{"formula": "Bi2SeTe2", "case": "two-dimensional crystal, two layers, parallel, Te over Te", "xc": "rev-vdW-DF2", "a-axis lattice constant [angstrom]": 4.325, "mean nearest-neighbour (NN) spacing [angstrom]": 3.039, "distance between the outermost atomic planes [angstrom]": 17.48, "centre-to-centre interlayer spacing [angstrom]": 10.04}
{"formula": "In2NSb", "sg": "#115", "xc": "WC", "computed Eg [eV]": 0.0}
{"formula": "BN (boron nitride)", "case": "two-dimensional crystal", "xc": "DFT (LDA)", "conduction band minimum below the vacuum level [eV]": 1.6}
{"formula": "GeSb2Se4", "case": "two-dimensional crystal", "xc": "rev-vdW-DF2", "remark": "doubtful", "IP [eV]": 5.1}
{"formula": "intermetallic FeCoPt4Ni2", "sg": "#47", "case": "2 + 2 superlattice", "xc": "PET-OMat-S (machine-learned potential)", "atomic volume [Å³/atom]": 13}
{"formula": "MoWSe2Te2", "sg": "#156", "case": "2 + 2 superlattice", "xc": "PBE+D3(BJ)", "ρ [g/cm³]": 8.759, "mean nearest-neighbour (NN) spacing [angstrom]": 2.629, "a-axis lattice constant [angstrom]": 3.385, "unit-cell edge length c [angstrom]": 26.48, "mean bond length at the W site for 6-fold coordination [angstrom]": 2.633, "mean bond length at the Mo site for 6-fold coordination [angstrom]": 2.625}
{"formula": "SnS2 (stannic sulfide)", "case": "two-dimensional crystal, two layers, parallel, S over a deeper S", "xc": "DFT (r2SCAN)", "conduction band minimum below the vacuum level [eV]": 5.2}
{"formula": "α-tungsten silicide", "lab value": "formation enthalpy = -22.4 kcal/mol, or -0.324 eV/atom (298 K)", "xc": "DFT (PBEsol)", "formation energy per atom [eV per atom]": -0.4}